formula	functional	remark	result
elementary step CH3C(CH)OH* + * → CH3C(C)OH* + H* on Ru(0001)	rev-vdW-DF2	-	stretched C-H bond length in the TS geometry (bond breaking) 1.51 Å; imaginary frequency of the transition state (magnitude, rigid slab) 746 cm-1; net QTAIM charge on the adsorbate in the transition state -0.34 e; zero-point energy contribution to the forward activation barrier -0.11 eV
the reaction CH3CHC(O)CHCHCHC* + O* → CH2CHC(O)CHCHCHC* + OH* on Rh(111)	rev-vdW-DF2	the barrier may be too low, as DFT didn't follow the whole path	stretched C-H bond length in the TS geometry (bond breaking) 1.46 Å; hydrogen-oxygen distance in the activated complex (bond being formed) 1.13 Å; imaginary frequency of the transition state (magnitude, rigid slab) 914 cm-1; net QTAIM charge on the adsorbate in the transition state -1.27 e; zero-point energy contribution to the forward activation barrier -0.15 eV
reaction Mo(Cp)* → Mo(cyclo[CCHCHCHCH])* + H* on Mo(321)	rev-vdW-DF2	-	stretched C-H bond length in the TS geometry (bond breaking) 1.61 Å; imaginary frequency of the transition state (magnitude, rigid slab) 1035 cm-1; net QTAIM charge on the adsorbate in the transition state -1.32 e; zero-point energy contribution to the forward activation barrier -0.15 eV
the reaction CH2CNCH* → CH2CNC* + H* on Ir(111)	rev-vdW-DF2	-	stretched C-H bond length in the TS geometry (bond breaking) 1.51 Å; imaginary frequency of the transition state (magnitude, rigid slab) 838 cm-1; net QTAIM charge on the adsorbate in the transition state -0.60 e; zero-point energy contribution to the forward activation barrier -0.14 eV